Crystal & Case & Functional & Remark & Result \\
\hline
silylated SiO$_{2}$ (α-cristobalite, (101) face) with 2.4 –OSi(CH₃)₃ and 2.4 residual OH per nm² & Mo atom (in a molecule with no bond to the surface; bonded to 4 N) of intact adsorbed Mo(NtBu)2(NMe2)2, areal coverage of 0.61 per square nanometer & r2SCAN ΔSCF on r2SCAN+rVV10 geometries & not checked against measurements; one of several forms of this termination; less sure for a transition metal in a compound & core-level Mo 3d5/2 binding-energy shift (relative to Mo bonded to 4 N in gaseous Mo(NtBu)2(NMe2)2) -0.63 eV; initial-state part of the Mo 3d5/2 shift (relative to Mo bonded to 4 N in gaseous Mo(NtBu)2(NMe2)2) -0.04 eV; final-state (screening) part of the Mo 3d5/2 shift (relative to Mo bonded to 4 N in gaseous Mo(NtBu)2(NMe2)2) -0.59 eV \\
amorphous HfO2 with 6.7 F per nm² & surface Hf atom (bonded to 5 O and F, and to F of the adsorbate; 3.2 Å below the adsorbate-free surface's top heavy atom; one of 2 alike) beside reacted XeF2 (split into Xe (with no bond to the surface) and 2 × F (on Hf)), coverage 0.84 per nm² & r2SCAN+rVV10 & one small patch, and a learned potential made the glass; the surface is metastable, as it has a lower form; other products may be lower & minimum Hf–O bond length 2.04 Å; length of the longest hafnium–oxygen bond 2.75 Å; bond length d(Hf-F) 2.14 Å; Hf–F bond length to the adsorbate 1.93 Å \\